DFT results

Crystal, Symmetry, Case, Functional, Energy relative to the Pm order [meV/atom]
ordered Ga0.25Al0.75N, "P1, #1", "Cm ordering, 42% unlike pairs", PET-MAD-S 1.6 (machine-learned potential), 0.178
ordered PbS0.375Se0.625, "P2/m, #10", -, PBEsol, -2.277